{"formula": "AuAg5Te8", "sg": "I-4", "case": "neutral C interstitial, 28-atom cell, from the pure elements", "xc": "SCAN+rVV10", "remark": "doubtful: it includes the strain energy of another functional's geometry", "E_f [eV]": 3.75}
{"formula": "WMo5C3", "sg": "Cm", "case": "neutral Mo vacancy (site 4 of 5), 36-atom cell, from the pure elements", "xc": "DFT-PBEsol", "E_f [eV]": 2.80}
{"formula": "ordered BiSbSe₁.₅Te₁.₅", "case": "neutral antisite Bi on the Te sublattice (BiTe) (3-fold site) in a sheet, 20-atom supercell, elemental reference states", "xc": "LAK", "remark": "doubtful: it includes the strain energy of another functional's geometry", "E_f [eV]": 0.64}
{"formula": "CaHf₃N₄", "sg": "P6₃/mmc, no. 194", "case": "neutral N self-interstitial (Nᵢ), 48-atom supercell, elemental reference states", "xc": "MS-B86bl", "remark": "doubtful: it includes the strain energy of another functional's geometry", "E_f [eV]": 2.73}